When ordered Mg0.5Zn0.5As2 (F222) is calculated with r2SCAN, the ρ is 4.74 g/cc, the E_compound − E_competing phases is 56 meV per atom and the E_coh is 2.73 eV per atom.
We ran r²SCAN, of the electrons alone, at long wavelengths on K3V5O14 (P31m) and found that its index of refraction (n) is 2.025 and its birefringence is 0.505.